Simulation summary

The 10 non-hydroxyl O atoms (those within 4 Å of the defect) at interstitial H (charge -1; as a hydroxyl; nearest metals Ga at 2.4 Å, In at 2.8 Å, In at 3.0 Å, In at 3.2 Å and Ga at 3.2 Å) in a-In–Ga–Zn–O with cation ratio In:Ga:Zn = 3:2:1 was studied in r²SCAN (remark: not checked against measurements; a learned potential made the glass; it may ionize in a larger cell; metals trap two of the electrons, and in HSE06 such forms are almost never as stable as charge +1; includes a lasting rearrangement of the glass; without the cell's charged background, about 0.2 eV higher per unit of positive charge), where its average initial-state O 1s core-level binding energy shift relative to the same atoms in the defect-free structure equals -0.10 eV.
The 15 O atoms (those within 4 Å of the defect) at an O vacancy holding one H (charge +1; as H on metal; the missing O was bonded to 2 Ga and 1 Zn; nearest metals Ga at 1.7 Å, Ga at 2.2 Å, Zn at 2.7 Å, Ga at 2.9 Å and Ga at 3.5 Å) in a-In–Ga–Zn–O with cation ratio In:Ga:Zn = 1:4:1 was studied in r²SCAN (remark: not checked against measurements; a learned potential made the glass; without the cell's charged background, about 0.2 eV higher per unit of positive charge), where its average initial-state O 1s core-level binding energy shift relative to the same atoms in the defect-free structure equals 0.27 eV.
Within r²SCAN, the 10 non-hydroxyl O atoms (those within 4 Å of the defect) at interstitial H (charge +1; as a hydroxyl; nearest metals Zn at 2.4 Å, Zn at 2.4 Å, Zn at 2.5 Å, Zn at 2.6 Å and Zn at 2.7 Å) in amorphous indium zinc oxide with an atomic In:Zn ratio of 1:5 (remark: not checked against measurements; a learned potential made the glass; includes a lasting rearrangement of the glass; without the cell's charged background, about 0.2 eV higher per unit of positive charge) is found to have an average initial-state O 1s core-level binding energy shift relative to the same atoms in the defect-free structure of -0.09 eV.
The 11 non-hydroxyl O atoms (those within 4 Å of the defect) at interstitial H (charge +1; as a hydroxyl; nearest metals In at 2.7 Å, In at 2.8 Å, Zn at 2.8 Å, Zn at 2.8 Å and Ga at 3.1 Å) in a-In–Ga–Zn–O with cation ratio In:Ga:Zn = 2:1:3 was studied in r²SCAN (remark: not checked against measurements; a learned potential made the glass; includes a lasting rearrangement of the glass; without the cell's charged background, about 0.2 eV higher per unit of positive charge), where its average initial-state O 1s core-level binding energy shift relative to the same atoms in the defect-free structure equals 0.05 eV.
The 13 non-hydroxyl O atoms (those within 4 Å of the defect) at interstitial H (charge +1; as a hydroxyl; nearest metals Ga at 2.4 Å, Ga at 2.5 Å, In at 2.5 Å, Ga at 2.7 Å and Ga at 3.3 Å) in amorphous indium gallium oxide with an atomic In:Ga ratio of 1:5 was studied in r²SCAN (remark: not checked against measurements; a learned potential made the glass; without the cell's charged background, about 0.2 eV higher per unit of positive charge), where its average initial-state O 1s core-level binding energy shift relative to the same atoms in the defect-free structure equals 0.12 eV.
Within r²SCAN, the 11 O atoms (those within 4 Å of the defect) at an O vacancy (charge +2; the missing O was bonded to 3 Zn; nearest metals Zn at 1.8 Å, Zn at 1.9 Å, Ga at 3.0 Å, Ga at 3.1 Å and Ga at 3.2 Å) in amorphous gallium zinc oxide with an atomic Ga:Zn ratio of 1:2 (remark: not checked against measurements; a learned potential made the glass; includes a lasting rearrangement of the glass; without the cell's charged background, about 0.2 eV higher per unit of positive charge) is found to have an average initial-state O 1s core-level binding energy shift relative to the same atoms in the defect-free structure of 0.33 eV.
Within r²SCAN, the 14 O atoms (those within 4 Å of the defect) at an O vacancy holding one H (charge -1; as H on metal; the missing O was bonded to 4 In; nearest metals In at 1.5 Å, In at 2.1 Å, In at 2.2 Å, In at 2.5 Å and Zn at 3.7 Å) in a-In–Ga–Zn–O with cation ratio In:Ga:Zn = 5:1:6 (remark: not checked against measurements; a learned potential made the glass; it may ionize in a larger cell; metals trap two of the electrons, and in HSE06 such forms are almost never as stable as charge +1; without the cell's charged background, about 0.2 eV higher per unit of positive charge) is found to have an average initial-state O 1s core-level binding energy shift relative to the same atoms in the defect-free structure of -0.07 eV.
Within r²SCAN, the 16 O atoms (those within 4 Å of the defect) at an O vacancy holding two H (charge 0; as two H on metals; the missing O was bonded to 2 Ga and 2 Zn; nearest metals Zn at 1.9 Å, Ga at 2.0 Å, Ga at 2.1 Å, Zn at 2.4 Å and Zn at 3.4 Å) in a-In–Ga–Zn–O with cation ratio In:Ga:Zn = 1:3:2 (remark: not checked against measurements; a learned potential made the glass) is found to have an average initial-state O 1s core-level binding energy shift relative to the same atoms in the defect-free structure of 0.01 eV.
Within r²SCAN, the 12 non-hydroxyl O atoms (those within 4 Å of the defect) at interstitial H (charge +1; as a hydroxyl; nearest metals Zn at 2.3 Å, Zn at 2.5 Å, Zn at 2.5 Å, In at 2.6 Å and Zn at 2.7 Å) in amorphous indium zinc oxide with an atomic In:Zn ratio of 1:2 (remark: not checked against measurements; a learned potential made the glass; without the cell's charged background, about 0.2 eV higher per unit of positive charge) is found to have an average initial-state O 1s core-level binding energy shift relative to the same atoms in the defect-free structure of 0.10 eV.
Within r²SCAN, the 11 non-hydroxyl O atoms (those within 4 Å of the defect) at interstitial H (charge -1; as a hydroxyl; nearest metals In at 2.6 Å, In at 2.6 Å, Ga at 2.8 Å, Ga at 2.9 Å and In at 2.9 Å) in amorphous indium gallium oxide with an atomic In:Ga ratio of 2:1 (remark: not checked against measurements; a learned potential made the glass; it may ionize in a larger cell; metals trap two of the electrons, and in HSE06 such forms are almost never as stable as charge +1; includes a lasting rearrangement of the glass; without the cell's charged background, about 0.2 eV higher per unit of positive charge) is found to have an average initial-state O 1s core-level binding energy shift relative to the same atoms in the defect-free structure of -0.02 eV.
The 18 O atoms (those within 4 Å of the defect) at an O vacancy holding two H (charge 0; as two H on metals; the missing O was bonded to 3 In; nearest metals In at 2.0 Å, In at 2.1 Å, In at 2.2 Å, In at 3.3 Å and Zn at 3.3 Å) in amorphous indium zinc oxide with an atomic In:Zn ratio of 5:1 was studied in r²SCAN (remark: not checked against measurements; a learned potential made the glass), where its average initial-state O 1s core-level binding energy shift relative to the same atoms in the defect-free structure equals 0.02 eV.
Within PBEsol on HSE06 geometries, the model's 4 O atoms bonded to three Hf and one Zn in the amorphous HfO2 in a stack of amorphous In$_{3}$GaZn$_{2}$O$_{8}$ with an amorphous HfO$_{2}$ overlayer (remark: atoms' shifts narrowly missed their lab check; one small model of the interface) is found to have an average initial-state binding-energy shift ΔE$_{B}$ of the O 1s level from its mean in the interior of the amorphous HfO$_{2}$ of 0.18 eV, an initial-state O 1s XPS shift (minimum, referenced to the average peak position inside the amorphous HfO$_{2}$ film) of 0.05 eV and a max initial-state ΔE$_{B}$(O 1s) relative to the average E$_{B}$ inside the amorphous HfO$_{2}$ of 0.32 eV.
Within r²SCAN, the 11 O atoms (those within 4 Å of the defect) at interstitial H (charge -1; as H on metal; nearest metals Ga at 1.5 Å, Zn at 2.1 Å, Ga at 2.7 Å, Zn at 2.9 Å and Ga at 3.1 Å) in amorphous gallium zinc oxide with an atomic Ga:Zn ratio of 1:1 (remark: not checked against measurements; a learned potential made the glass; usually not the lowest form at this charge; includes a lasting rearrangement of the glass; without the cell's charged background, about 0.2 eV higher per unit of positive charge) is found to have an average initial-state O 1s core-level binding energy shift relative to the same atoms in the defect-free structure of -0.09 eV.
The 13 O atoms (those within 4 Å of the defect) at interstitial H (charge -1; as H on metal; nearest metals In at 1.8 Å, In at 1.9 Å, Ga at 2.8 Å, In at 3.1 Å and In at 3.4 Å) in amorphous indium gallium oxide with an atomic In:Ga ratio of 3:1 was studied in r²SCAN (remark: not checked against measurements; a learned potential made the glass; usually not the lowest form at this charge; without the cell's charged background, about 0.2 eV higher per unit of positive charge), where its average initial-state O 1s core-level binding energy shift relative to the same atoms in the defect-free structure equals -0.17 eV.
The 11 O atoms (those within 4 Å of the defect) at interstitial H (charge -1; as H on metal; nearest metals Zn at 1.7 Å, Ga at 2.0 Å, In at 2.2 Å, In at 2.3 Å and Zn at 2.9 Å) in a-In–Ga–Zn–O with cation ratio In:Ga:Zn = 2:3:1 was studied in r²SCAN (remark: not checked against measurements; a learned potential made the glass; usually not the lowest form at this charge; without the cell's charged background, about 0.2 eV higher per unit of positive charge), where its average initial-state O 1s core-level binding energy shift relative to the same atoms in the defect-free structure equals -0.07 eV.
Within r²SCAN, the 17 non-hydroxyl O atoms (those within 4 Å of the defect) at an O vacancy holding two H (charge +2; as one H on metal and a hydroxyl; the missing O was bonded to 1 In and 2 Zn; nearest metals Zn at 1.7 Å, In at 2.1 Å, Zn at 2.5 Å, In at 3.4 Å and In at 3.5 Å) in amorphous In-Zn oxide (In:Zn = 2:1) (remark: not checked against measurements; a learned potential made the glass; without the cell's charged background, about 0.2 eV higher per unit of positive charge) is found to have an average initial-state O 1s core-level binding energy shift relative to the same atoms in the defect-free structure of 0.15 eV.